DFT results

Compound	Symmetry	System	Method	Remark	Surface energy [J m⁻²]
In3GaO6	R-3	(21-31) surface	r²SCAN	may be polar	1.25
double perovskite K2NaGaF6	-	(100) facet	r²SCAN	-	0.55
Ca2Pd6As3	P-62m	(21-30) facet	r²SCAN	-	1.04
Ta5Mn3	P-4m2	(221) facet	r²SCAN	-	2.57